First-principles data

1. α-Al2O3 (#167), complex of calcium on the aluminum site and an oxygen-site vacancy, charge +1, atom: Al with 5 O at 1.74 to 1.96 Å, 2.1 Å from the defect: r²SCAN ground-state q_Bader(Al) 2.48 e, Δq_Bader(Al) relative to the pristine bulk -0.03 e
2. NbAl3 (#139), D0_22 structure: r²SCAN aluminum (Al) Bader charge on the site next to 8 Al and 4 Nb 0.15 e
3. pristine Al(111), surface Al atom (bonded to 8 Al, and to C of the adsorbate; 0.1 Å above the adsorbate-free surface's top heavy atom; one of 2 alike) beside reacted W(CO)6 (split into C6O5W (on Al) and O (on Al)), surface coverage 0.91 nm⁻²: r2SCAN on r2SCAN+rVV10 geometries (remark: other products may be lower) ground-state partial charge on Al from Bader analysis 0.93 e, Al Bader charge (core-hole state, incl. hole charge) -0.34 e
4. α-cristobalite SiO2(101) surface with 4.9 single silanol groups per nm², Al atom (in C2H6AlO; bonded to O and C, and to 2 O of the surface) of the adsorbed product of the step O-AlMe2* + N2O → O-AlMe(OMe)* + N2 (earlier: AlMe3 monomer binds at O-H and loses Me as CH4), surface coverage 0.61 nm⁻²: r2SCAN on r2SCAN+rVV10 geometries (remark: the product may have lower forms) ground-state partial charge on Al from Bader analysis 2.42 e, Al Bader charge (core-hole state, incl. hole charge) 2.76 e, Bader electrons gained by the adsorbate upon core-hole creation (overestimates the charge transfer) 0.24
5. monoclinic ZrO2 (#14), complex of aluminum on the zirconium site and chlorine on the oxygen site, charge 0, on the O site with 3 Zr at 2.05 to 2.16 Å, atom: Al with 5 O at 1.81 to 2.03 Å and 1 Cl at 2.30 Å, part of the defect: r²SCAN ground-state q_Bader(Al) 2.50 e
6. cubic Y2O3 (Ia-3), Al on Y's site next to a vacancy of O, charge -2, on the Y site with 6 O at 2.25 to 2.33 Å, atom: Al with 2 O at 1.83 Å, part of the defect: r²SCAN (remark: the vacancy's electrons may be shared out unevenly) ground-state q_Bader(Al) 0.41 e
7. bare monoclinic HfO2(-111), Al atom (bonded to O and 2 C, and to O of the surface) of intact adsorbed AlMe2(OiPr), coverage 0.76 per nm²: r2SCAN on r2SCAN+rVV10 geometries ground-state partial charge on Al from Bader analysis 2.38 e, Al Bader charge (core-hole state, incl. hole charge) 2.60 e, Bader electrons gained by the adsorbate upon core-hole creation (overestimates the charge transfer) 0.22
8. clean (10-10) surface of AlN, surface Al atom (bonded to 3 N, and to N of the adsorbate; level with the adsorbate-free surface's top heavy atom) beside reacted SiMe3(NHSiMe3) (split into C5H16NSi2 (on Al and N) and CH3 (on Al)), surface coverage 0.59 nm⁻²: r2SCAN on r2SCAN+rVV10 geometries (remark: other products may be lower) ground-state partial charge on Al from Bader analysis 2.40 e, Al Bader charge (core-hole state, incl. hole charge) 2.69 e
9. ZrAl3 (#139), ZrAl3 prototype, tI16: r²SCAN QTAIM atomic charge of Al at the site neighbouring 8 Al and 4 Zr, the more negative of its 2 distinct values -0.33 e, Al Bader charge (8 Al, 4 Zr coordination), higher of 2 distinct site values -0.23 e, net Bader charge of Al on the site with 4 Zr and 8 Al nearest neighbors -0.25 e, net Bader charge of Zr on the site with 12 Al nearest neighbors 0.80 e
10. clean (010) surface of β-Ga2O3, Al atom (in C4H10Al; bonded to 2 C, and to 2 O of the surface) of reacted AlEt3 (split into C4H10Al (on Ga and O) and C2H5 (on Ga)), surface coverage 0.73 nm⁻²: r2SCAN on r2SCAN+rVV10 geometries (remark: the surface is metastable, as it has a lower form; other products may be lower) ground-state partial charge on Al from Bader analysis 2.37 e, Al Bader charge (core-hole state, incl. hole charge) 2.55 e, Bader electrons gained by the adsorbate upon core-hole creation (overestimates the charge transfer) 0.31
11. rhombohedral LaAlO3, hafnium on the aluminum site, charge +1, atom: Al with 6 O at 1.90 to 1.91 Å, 5.4 Å from the defect: r²SCAN ground-state q_Bader(Al) 2.52 e, Δq_Bader(Al) relative to the pristine bulk 0.00 e
12. hydroxylated hexagonal La2O3(0001) surface at a coverage of 10.0 OH nm⁻², Al atom (in CH3Al; bonded to C, and to 3 O of the surface) of the adsorbed product of the step O-H* + O-AlMe2* → (O)2AlMe* + CH4 (earlier: AlMe3 monomer binds at O-H and loses Me as CH4), surface coverage 0.83 nm⁻²: r2SCAN on r2SCAN+rVV10 geometries (remark: one of several forms of this termination; the surface is metastable, as it has a lower form; the product may have lower forms; a little less sure, as it converged slowly) Al Bader charge (core-hole state, incl. hole charge) 2.72 e, Bader electrons gained by the adsorbate upon core-hole creation (overestimates the charge transfer) 0.41
13. 4H-SiC, complex of aluminum on the silicon site and a silicon-on-carbon antisite defect, 4H polytype, charge +1, on the Si site with 4 C at 1.88 to 1.89 Å and the C site with 4 Si at 1.89 Å, atom: Al with 4 C at 1.92 to 2.25 Å and 4 Si at 2.47 to 2.57 Å, part of the defect: r²SCAN ground-state q_Bader(Al) 2.27 e
14. TaAl3 (#139), D0_22 structure: r²SCAN aluminum (Al) Bader charge on the site next to 8 Al and 4 Ta 0.44 e
15. ZnS (#216), Zn-site Al at the (111) ISF, net charge +1 e: r²SCAN Q_Bader(Al), site nearest the fault plane 2.36 e, distance between aluminum and its closest atom, for Al on the site nearest the fault plane 2.279 angstrom, Q_Bader(Al), far from the fault 2.36 e, nearest-neighbor distance of Al far from the fault 2.277 angstrom